First-principles data

Q: What does LAK on r²SCAN geometries give for a Zn atom (neighbours O at 1.90, 2.03 and 2.20 Å; H at 1.68 Å; nearest metal Zn at 2.68 Å; 1.68 Å from the defect) at an O vacancy holding one H (charge 0; as H on metal; the missing O was bonded to 2 In and 1 Zn; nearest metals In at 2.1 Å, Zn at 2.2 Å, In at 2.4 Å, Ga at 3.1 Å and Ga at 3.8 Å) in InGaZnO4 (amorphous, low density, 4.75 g/cm³) (remark: not checked against measurements; a learned potential made the glass; it may ionize in a larger cell; the isotropic part lacks core polarization; this form is never the stable one in HSE06)?
A: The A_iso(⁶⁷Zn) is 26.0 MHz, the smallest-magnitude principal value of the ⁶⁷Zn hyperfine tensor is 24.0 MHz, the intermediate-magnitude principal component of the zinc-67 hyperfine interaction is 25.2 MHz and the largest-magnitude principal value of the ⁶⁷Zn hyperfine tensor is 28.8 MHz.